Computed values

RPBE//rev-vdW-DF2 gives the reaction Mo(C6H6)2* → Mo(cyclo[CCHCHCHCHCH])(C6H6)* + H* on Mo(110) precovered with 1.7 C6H6 per nm² (1.75 nm² cell) a ΔΔE_TS (covered − clean, each vs. gas phase) of 0.97 eV.
rev-vdW-DF2 predicts that the reaction Ru(C2H5)Cp(CO)2* → Ru(C2H5)(CO)2* + (Cp)* on Ru(0001) precovered with 7.5 H per nm² (1.59 nm² surface supercell) (remark: this method missed its lab check on clean surfaces' barriers; DFT didn't follow the whole path; the clean surface's value is doubtful; it binds differently on the clean surface) has a ΔΔE_TS (covered − clean, each vs. gas phase) of 0.20 eV.